Computed values

cubic Ge(110) covered by orthorhombic LaInO$_3$(001), fit 2 was studied in r2SCAN+rVV10, where its ideal work of separation equals 1.41 J/m², its shortest interatomic distance across the interface equals 1.84 Å and its interfacial dipole energy equals -0.849 eV.
Within r²SCAN, PdHf3O8 (P2) is found to have a formation enthalpy of -2.9 eV/atom.
rhombohedral SrCN$_2$(01$\bar{1}$2) covered by cubic SrCl$_2$(110) was studied in r2SCAN+rVV10, where its ideal work of separation equals 0.635 J/m², its shortest interatomic distance across the interface equals 2.54 Å and its interfacial dipole energy equals 0.300 eV.
Within r2SCAN+rVV10, a vertical ZrS$_2$/WSe$_2$ heterostructure of monolayers is found to have an adhesion energy of 15.7 meV/Å^2, an interlayer distance d of 3.37 Å and an interface dipole potential step of 0.125 eV.
cubic SrTiO$_3$(100) covered by orthorhombic Pd$_3$Te$_2$(010) was studied in r2SCAN+rVV10, where its shortest interatomic distance across the interface equals 2.27 Å and its interfacial dipole energy equals 2.29 eV.
Fm-3m Al(100) on I4/mmm Ba4Sb2O(001) was studied in r2SCAN+rVV10 (remark: this method failed a lab check: work of separation), where its ideal work of separation equals 0.676 J/m².
Y$_2$O$_4$ (P3$_1$21, No. 152) was studied in r²SCAN, where its formation enthalpy equals -3.2 eV/atom.
Within r2SCAN+rVV10 with HSE06 band edges, a tetragonal BiOBr(001)/orthorhombic Sb$_2$S$_3$(101) heterostructure, fit 2 is found to have a ΔE$_v$ (BiOBr relative to Sb$_2$S$_3$) of -1.27 eV and a ΔE$_c$ (BiOBr relative to Sb$_2$S$_3$) of -0.259 eV.